Computed values

We ran ωB97X-D3(BJ) on gaseous GeF4⁻ (doublet, anion of: germanium tetrafluoride) and found that its Hirshfeld charge on the Ge atom is 0.33 e, its least positive Hirshfeld charge on one F atom is -0.35 e, its most positive Hirshfeld charge on one F atom is -0.31 e, its Hirshfeld spin population on the Ge atom is 0.62, its lowest Hirshfeld spin population on one F atom is 0.04 and its highest Hirshfeld spin population on one F atom is 0.15.

When gaseous GeMeF3⁺ (doublet, cation of: trifluoro(methyl)germane) is calculated with ωB97X-D3(BJ), the Hirshfeld charge on the Ge atom is 0.88 e, the Hirshfeld charge on the methyl ligand is 0.45 e, the Hirshfeld charge on each F atom is -0.11 e, the Hirshfeld spin population on the Ge atom is 0.19, the Hirshfeld spin population on the methyl ligand is 0.62 and the Hirshfeld spin population on each F atom is 0.06.

We ran ωB97X-D3(BJ) on gaseous GeH4⁺ (doublet, rearranged, cation of: germane) and found that its Hirshfeld charge on the Ge atom is 0.68 e, its least positive Hirshfeld charge on one H atom is 0.04 e, its most positive Hirshfeld charge on one H atom is 0.12 e, its Hirshfeld spin population on the Ge atom is 0.78, its lowest Hirshfeld spin population on one H atom is 0.02 and its highest Hirshfeld spin population on one H atom is 0.09.

We ran ωB97X-D3(BJ) on gaseous GeH3(OH) (name: hydroxygermane) and found that its Hirshfeld charge on the Ge atom is 0.37 e, its least positive Hirshfeld charge on one lone H on the central Ge is -0.06 e, its most positive Hirshfeld charge on one lone H on the central Ge is -0.05 e and its Hirshfeld charge on the hydroxo ligand is -0.19 e.